DFT results

Crystal, Symmetry, Case, Method, Remark, Result
Ga5AlP4As2, #8, -, PBEsol, -, min. As–1NN distance 2.425 Å; maximum distance from As to its first-shell neighbors 2.444 Å
YPb3, Pm-3m, -, r2SCAN, doubtful, mean magnitude of the group velocity on the Fermi surface 6.387 10⁵ m/s
Ba3SrTa2O9, #194, -, r2SCAN, -, calculated energy band gap 4.44 eV
AlNbO4, P-4m2, at 6 GPa, PBE, doubtful, mh* (harmonic average over directions) 1.057 m₀
Zr2Ti3N5, R-3m, +1.5% biaxial strain in the (0001) plane, PBEsol, -, calculated energy band gap 0.00 eV
TaSbO5, #10, -, MS2, -, mh* (harmonic average over directions) 1.593 m₀
magnesium aluminum oxide, #160, "under biaxial strain of -1.5% in the (0001) plane, other dimensions fixed", LAK, -, conduction-band effective mass 0.40 m₀
GeBi2Te4, -, free-standing 2D crystal, GLLB-SC, -, conduction-band effective mass 0.12 m₀